First-principles data

With r²SCAN+D3(BJ), we obtain for V2TiBaO8 (P-3m1) a conduction-band effective mass of 1.08 m_e.
With DFT-r2SCAN, we obtain for Se_{S} (6-fold site) in Ta3S4 (P6_3/m) (1 of 16 replaced) a unit-cell edge length a of 9.699 Å, a unit-cell parameter c of 3.352 Å, a doped-site bond distance d_avg, averaged over the 6 nearest neighbours of 2.675 Å and a lattice volume change on a per-atom basis of 1.417 %.